Q: What does r2SCAN give for the point defect Fe(Ta) in NbTaBa2O6 [Fm-3m, #225] (1-in-4 replacement)?
A: The spin polarisation near the Fermi level is -32.18 % and the largest spin moment on one atom is 3.638 μB.

Q: What does r2SCAN give for MnPd12Au3 [P4/mmm] (remark: doubtful)?
A: The spin polarisation near the Fermi level is -11.97 %.

Task: estimate the SCAN+rVV10 result for Na substituting for Ni in NiAl2O4 [I41/amd] (1 in 4).
Answer: spin polarisation near the Fermi level -100 %, net spin moment of the cell 7 μB and largest spin moment on one atom 1.882 μB

Q: What does PBEsol give for a (100)-oriented Rh2NpGe2 surface [I4/mmm, #139] (t_film = 4.0 Å)?
A: The spin polarisation near the Fermi level is 74.13 %.

Task: estimate the PBEsol result for EuZn2Ga2 [P4/nmm].
Answer: spin polarisation near the Fermi level 75.89 % and largest spin moment on one atom 6.724 μB

Task: estimate the HSE06 result for the point defect Zr(Ta) in Pd6VTa [P4/mmm, #123] (1-in-4 replacement) (remark: doubtful: the average over energy may be far from the value at the Fermi level itself, and can even change the other way).
Answer: spin polarisation near the Fermi level 47.82 %

Task: estimate the HSE06 result for EuLaI4 [C2/c].
Answer: spin polarisation near the Fermi level 18.91 % and largest spin moment on one atom 6.994 μB

Task: estimate the HSE06 result for a (100)-oriented Cu2PtFe surface [I-4m2, #119] (t_film = 3.7 Å) (remark: doubtful).
Answer: spin polarisation near the Fermi level -11.35 %

Q: What does PBEsol give for UCs2I6 [P-3m1, #164] (remark: doubtful)?
A: The spin polarisation near the Fermi level is 100 %.

Q: What does PBEsol give for Fe11Si5 [Pm-3m, #221] (remark: doubtful: the average over energy may be far from the value at the Fermi level itself, and can even change the other way)?
A: The spin polarisation near the Fermi level is 39.64 %.

Task: estimate the HISS result for Mn substituting for V in B2 VRu [Pm-3m] (25% Mn).
Answer: spin polarisation near the Fermi level 63.80 %, net spin moment of the cell 6.388 μB and largest spin moment on one atom 4.197 μB

Q: What does PBEsol give for Ni12U2P7 [P-6, #174] (remark: doubtful)?
A: The spin polarisation near the Fermi level is 27.99 %.

Q: What does SOGGA give for the neutral point defect V(P) in Co4CaP2 [P4_2/mnm, #136] (28-atom host supercell) (remark: doubtful: the result may owe much to the strain of another method's geometry)?
A: The spin polarisation near the Fermi level is -23.36 %, the net spin moment of the cell is 8.561 μB and the largest spin moment on one atom is 1.025 μB.

Task: estimate the LDA result for Sc15RuN16 [Im-3m] (remark: doubtful: the smearing may have much effect on the result).
Answer: spin polarisation near the Fermi level -9.48 % and largest spin moment on one atom 0.331 μB

Q: What does r2SCAN give for the neutral point defect N(i) in Co4YBaP4 [P4/mmm, #123] (40-atom host supercell)?
A: The spin polarisation near the Fermi level is 12.59 %, the net spin moment of the cell is 10.1 μB and the largest spin moment on one atom is 0.728 μB.

Task: estimate the vdW-DF-C09 result for CoMn2Ba3O9 [R3m, #160] (remark: doubtful: the smearing may have much effect on the result).
Answer: spin polarisation near the Fermi level -28.46 %

Task: estimate the PBEsol result for a vanadium-on-gold substitution in δ-SnAu [P6_3/mmc, #194] (1-in-16 replacement).
Answer: spin polarisation near the Fermi level 6.47 % and largest spin moment on one atom 1.975 μB

Q: What does r2SCAN give for Ni7MnMg4 [C222_1, #20] (middle impurity pair) (remark: doubtful)?
A: The spin polarisation near the Fermi level is -7.79 % and the net spin moment of the cell is 9.179 μB.

Task: estimate the rVV10 result for an atomically thin sheet of Ga2Fe2S5 [P6_3/mmc, #194] (2 monolayers) (remark: not the ground state).
Answer: spin polarisation near the Fermi level -51.36 % and largest spin moment on one atom 3.195 μB

Task: estimate the HSE06 result for the point defect Ti(Nb) (site 2 of 2) in MnNb3Se6 [P6_322, #182] (1-in-12 replacement) (remark: doubtful: the average over energy may be far from the value at the Fermi level itself, and can even change the other way).
Answer: spin polarisation near the Fermi level 52.46 %

Q: What does HSE06+D3(BJ) give for Ta2WVS8 [Pmm2] (remark: doubtful)?
A: The spin polarisation near the Fermi level is -13.13 %.

Task: estimate the HSEsol result for the neutral point defect V(Si) in Fe2CaSiP [I4mm, #107] (25-atom host supercell).
Answer: spin polarisation near the Fermi level -0.35 % and largest spin moment on one atom 2.905 μB

Task: estimate the mBEEF result for a (010)-oriented MnB4 surface [Pnnm, #58] (t_film = 16.0 Å) (remark: doubtful).
Answer: spin polarisation near the Fermi level -8.20 %

Q: What does r2SCAN give for the (110) surface of MnAuCuAl [F-43m] (8.6 Å film) (remark: doubtful)?
A: The spin polarisation near the Fermi level is -17.68 %.

Q: What does PBEsol give for Pb substituting for Sb in EuCuSb [P63/mmc] (1 in 8)?
A: The spin polarisation near the Fermi level is 95.03 %, the net spin moment of the cell is 55.19 μB and the largest spin moment on one atom is 6.805 μB.

Q: What does HISS give for the point defect Co(Pt) in Ni4PtHf [F-43m, #216] (1-in-4 replacement)?
A: The spin polarisation near the Fermi level is 2.83 %, the net spin moment of the cell is 8.499 μB and the largest spin moment on one atom is 1.840 μB.

Task: estimate the HSE06 result for Fe substituting for Zr in ZrS [P4/nmm] (1 in 16).
Answer: spin polarisation near the Fermi level 0.58 % and largest spin moment on one atom 2.865 μB

Q: What does r2SCAN+rVV10 give for a (010)-oriented ZnNiRh4 surface [C2/m, #12] (t_film = 3.9 Å)?
A: The spin polarisation near the Fermi level is -38.60 % and the largest spin moment on one atom is 1.103 μB.

Q: What does r2SCAN+rVV10 give for the neutral point defect Co(In) (next to 1 Co, 4 Hf, 5 In and 2 Zr) in In5Co2Zr2Hf2 [P2/m, #10] (33-atom host supercell)?
A: The spin polarisation near the Fermi level is 1.29 %, the net spin moment of the cell is 3.882 μB and the largest spin moment on one atom is 1.836 μB.

Task: estimate the r2SCAN+rVV10 result for the point defect Ba(Sr) in RuTiSr2O6 [Fm-3m, #225] (1-in-8 replacement).
Answer: spin polarisation near the Fermi level -98.33 %, net spin moment of the cell 8 μB and largest spin moment on one atom 1.243 μB

Q: What does LDA give for a (110)-oriented AlFe2Si surface [P4/mmm, #123] (t_film = 3.9 Å) (remark: doubtful)?
A: The spin polarisation near the Fermi level is -62.77 %.

Task: estimate the PBEsol result for the (11-20) surface of Co4PdNi [P-6m2] (5.1 Å film) (remark: doubtful).
Answer: spin polarisation near the Fermi level -76.36 %